Simulation summary

## W$_3$Sc$_7$O$_{20}$ [No. 65]
r2SCAN+U results
elastic shear modulus: 92 GPa
E-modulus: 238 GPa

## PtLuP [No. 187]
r²SCAN results
total magnetic moment per atom: 0.0 μB per atom

## Zr5Te4 [I4/m], (110) surface
r²SCAN results
electron work function: 3.6 eV

## Pd$_2$Ca$_5$As [No. 140], point defect H$_\text{i}$
r²SCAN results
interstitial hydrogen binding energy: 0.93 eV
V(host + one H atom) − V(host): -1.8 Å3
ΔM$_{tot}$ of the cell on adding one H atom: 0.00 μ_B